Formula  System  Theory  Mean length of the stretching bonds [Å]  Cartesian force constant between the bond's two atoms (along the bond) [eV/Å²]  Share of the named motion in the band [%]
α-cristobalite SiO₂(101) surface with 4.9 single silanol groups per nm²  band of the Si-O stretch of O bonded to Hf and Si (mixed with the Hf-O stretch of O bonded to Hf and Si; one mode per cell) at the reacting site before the step Hf-O-H* + SiH3(NiPr2) → Hf-O-SiH3* + HNiPr2 (earlier: HfCl4 binds at O-H and loses Cl as HCl, then H2O replaces the grafted group's Cl with OH, releasing HCl (three times)), 1.6 nm² per periodic cell  r2SCAN+rVV10  1.608  26.6  51